Simulation summary

Task: estimate the r2SCAN ΔSCF result for fluorine on the nitrogen site neighboring indium on the gallium site in GaN (charge +2, atom: N with 3 Ga at 1.92 to 1.96 Å and 1 In at 2.07 Å, 2.1 Å from the defect) (remark: such values missed their lab check).
Answer: EB(N 1s) − EB(N 1s, perfect crystal) 0.74 eV, N 1s BE shift due to initial-state effects, relative to the perfect lattice 0.83 eV and final-state contribution to the N 1s core-level shift relative to the perfect crystal -0.09 eV